Simulation summary

formula & symmetry & system & theory & remark & result & measured \\
\hline
D023 ZrAl$_{3}$ & - & Ta on the Zr site (Ta$_{\mathrm{Zr}}$), with 25% tantalum & PBE & - & electronic density of states near the Fermi level (within about 0.4 eV) 0.276 states/eV per atom & - \\
trigonal InAl$_{2}$BP$_{4}$ & P3m1 & neutral missing Al atom (v$_{\mathrm{Al}}$) (site 1 of 2), 32-site supercell & PBE+D3(BJ) & doubtful: the moment doesn't fit the electron count, so bands are partly filled on this k-mesh & net spin magnetisation per cell 0.764 μB; maximum local spin moment 0.112 μB & - \\
tetragonal La$_{2}$FeCoSi$_{2}$ & P-4m2 & Ga on the Si site (Ga$_{\mathrm{Si}}$), 1 of 8 replaced & PBE & - & electronic density of states near the Fermi level (within about 0.4 eV) 0.707 states/eV per atom & - \\
HfTaSi4 & C2/m & - & r²SCAN & - & mass per unit volume 8.421 g/cm3; mean distance to the closest neighbouring atom 2.524 Å; lattice parameter a 14.36 Å; b lattice parameter 3.601 Å; c-axis length 7.199 Å; angle β between the conventional lattice vectors a and c 90.05 deg & - \\
tetragonal AlInP$_{2}$ & P-4m2 & - & LDA & - & B$_{0}$ 80 GPa & - \\
monoclinic Al$_{2}$In$_{2}$GaP$_{3}$As$_{2}$ & Pm & - & MACE-MPA-0 (machine-learned potential) & - & B$_{0}$ 74 GPa & - \\
(11-20)-oriented rhombohedral Li$_{4}$SSe surface & R-3m & slab thickness = 10.4 Å & PBE & - & mean distance to the closest neighbouring atom 2.460 Å; slab thickness between the outermost nuclei 8.491 Å; minimum nearest-neighbour distance 2.380 Å & - \\
(001)-oriented rock-salt AgCl surface & - & slab thickness = 14.0 Å & r²SCAN & - & calculated bandgap 1.51 eV & bulk AgCl (Fm-3m): band gap = 3.2 eV (298 K) \\
hexagonal Nb$_{5}$C$_{2}$N$_{3}$ & P-6m2 & Ti on the Nb site (Ti$_{\mathrm{Nb}}$) (next to 3 C and 3 N), with 5% titanium & PBEsol & - & lattice parameter a 2.970 Å; c-axis length 14.21 Å; ⟨d⟩ from the doped site to its 6 NNs 2.221 Å; volume change per atom -0.420 % & - \\
trigonal SnSTe & P3m1 & - & vdW-DF-cx & - & electronic density of states near the Fermi level (within about 0.2 eV) 0.343 states/eV per atom & - \\
(110)-oriented CaF2-type NiSi$_{2}$ surface & - & slab thickness = 7.6 Å & PBEsol & - & surface energy 1.33 J m-2 & - \\
tetragonal VNbO$_{4}$ & I4$_{1}$md & - & PBE & doubtful: it includes the strain energy of another functional's geometry & ΔH$_{f}$ -2.47 eV atom⁻¹ & - \\
LiHg3 & - & (0001) film, about 7 Å thick, with Cu for the outermost Hg & PBEsol & - & E$_{vac}$ − E$_{F}$ 3.76 eV & - \\
trigonal MgCdSe$_{2}$ & P3m1 & neutral missing Mg atom (v$_{\mathrm{Mg}}$), 36-site supercell, all Δμ = 0 relative to the elemental phases & PBE & - & E$_{form}$ 4.87 eV & - \\
(010)-oriented orthorhombic In$_{3}$PAsSb surface & Imm2 & slab thickness = 4.4 Å & PW91 & - & CBM depth below vacuum 3.80 eV & - \\
(010)-oriented monoclinic Hf$_{4}$CN$_{3}$ surface & C2/m & slab thickness = 8.1 Å & r²SCAN & - & E$_{vac}$ − E$_{F}$ 3.37 eV & - \\